Simulation summary

Al3PAsSb in P3m1, #156; PET-OMat-S (machine-learned potential); lowest zone-centre optic mode frequency (negative when imaginary) 52.82 1/cm; average lattice thermal conductivity at 300 K 24.54 W m-1 K-1; κ_ph(300 K) perpendicular to the c axis 28.54 W m-1 K-1; lattice thermal conductivity κ_L along c at 300 K 16.54 W m-1 K-1; directionally averaged lattice thermal conductivity at 300 K without isotope scattering 24.83 W m-1 K-1
ordered In0.2Ga0.8P0.4As0.6 in R3m, #160, (0001) in-plane biaxial strain of +1.2%; PBEsol; lowest zone-centre optic mode frequency (negative when imaginary) 41.21 1/cm
Ca2FeCo3Si2P2 in C2, #5, (001) in-plane biaxial strain of +1.2%; PBEsol; lowest zone-centre optic mode frequency (negative when imaginary) 164.6 1/cm
Sr2LaCu in P4mm, #99; PET-OMat-S (machine-learned potential); lowest zone-centre optic mode frequency (negative when imaginary) 48.68 1/cm
BaCaZnBi2 in Cmc2_1, #36; PBEsol; lowest zone-centre optic mode frequency (negative when imaginary) 39.90 1/cm
PbSi2CGe2 in P3m1, #156, (11-20) in-plane biaxial strain of +1%; PBEsol; lowest zone-centre optic mode frequency (negative when imaginary) 56.51 1/cm
Hf3ZrTi2Au3Cu3 in Cmm2, #35; r2SCAN; lowest zone-centre optic mode frequency (negative when imaginary) 53.85 1/cm
Ta4Au in I4/m, #87, (110) in-plane biaxial strain of +2%; PET-OMAD-S (machine-learned potential); lowest zone-centre optic mode frequency (negative when imaginary) 89.20 1/cm
ZrNi3Si2 in P6/mmm; BEEF-vdW; lowest zone-centre optic mode frequency (negative when imaginary) 73.20 1/cm
FePt2In in P4/mmm, #123; PBEsol (remark: not the ground state); lowest zone-centre optic mode frequency (negative when imaginary) 76.60 1/cm
ordered Cd0.125Hg0.375Zn0.5Te in P3m1, #156; PBEsol; lowest zone-centre optic mode frequency (negative when imaginary) 14.34 1/cm
Ti2PtNiGe2 in R3m, #160; HSE06; lowest zone-centre optic mode frequency (negative when imaginary) 113.4 1/cm
ordered In0.5Ga0.5P0.75Sb0.25 in Amm2, #38; HSE06; lowest zone-centre optic mode frequency (negative when imaginary) 39.44 1/cm
La2AgCu3 in Pmm2, #25; PBEsol; lowest zone-centre optic mode frequency (negative when imaginary) 65.34 1/cm; electron-phonon interaction constant lambda 0.451; electron MFP at 300 K 5.547 nm
HfIrCu in Cmcm, #63; PET-OMat-S (machine-learned potential); lowest zone-centre optic mode frequency (negative when imaginary) 79.32 1/cm
Mg2AgGaTe4 in I-42m, #121, [001] axis strained uniaxially by +1.5%; PBEsol; lowest zone-centre optic mode frequency (negative when imaginary) 37.35 1/cm
sodium fluorotitanate (Na2TiF6) in P-62m, #189, constrained to the Na2ZrF6 lattice; PBEsol (remark: doubtful: two programs disagree under PBEsol); lowest zone-centre optic mode frequency (negative when imaginary) -148.7 1/cm
RuIr5 in Cmmm, #65; r2SCAN; lowest zone-centre optic mode frequency (negative when imaginary) 126.8 1/cm
ordered In0.25Ga0.5Al0.25P in I-4, #82; PBEsol; lowest zone-centre optic mode frequency (negative when imaginary) 91.36 1/cm; average lattice thermal conductivity at 300 K 34.65 W m-1 K-1; κ_ph(300 K) perpendicular to the c axis 35.84 W m-1 K-1; lattice thermal conductivity κ_L along c at 300 K 32.26 W m-1 K-1; directionally averaged lattice thermal conductivity at 300 K without isotope scattering 35.16 W m-1 K-1
La2YFe3Si6 in C2/m, #12; PBEsol; lowest zone-centre optic mode frequency (negative when imaginary) 104.6 1/cm
rock salt scandium monoselenide, (001) in-plane biaxial strain of -1%; PBEsol; lowest zone-centre optic mode frequency (negative when imaginary) 241.3 1/cm
Sr3SSe2 in Immm, #71; PET-OMAD-S (machine-learned potential); lowest zone-centre optic mode frequency (negative when imaginary) 88.13 1/cm
Sb2Se2Te in R-3m, #166; LDA; lowest zone-centre optic mode frequency (negative when imaginary) 59.81 1/cm
BaCa2O3 in Immm; MACE-MPA-0 (machine-learned potential); lowest zone-centre optic mode frequency (negative when imaginary) -94.71 1/cm